Simulation summary

* tetragonal SrLaCu₂O₅ (#123): HSE06 calculated band gap 1.12 eV
* rhombohedral HoB₆O₉(OH)₃ (#161): r2SCAN (remark: 4f levels left out) calculated band gap 6.77 eV
* triclinic KMnTiSe₃ (#2): HSE06 calculated band gap 1.56 eV
* CsMnInF6 (Imma): HSE06 calculated band gap 3.51 eV
* monoclinic Ba₂ScAlO₅ (#8): HSE06 calculated band gap 3.31 eV
* Y4GaTe3 (P2/c): HSE06 calculated band gap 0.00 eV
* hexagonal GdCuO₂ (#194): HSE06 calculated band gap 3.93 eV
* tetragonal OsOCl₄ (#87): HSE06 calculated band gap 0.00 eV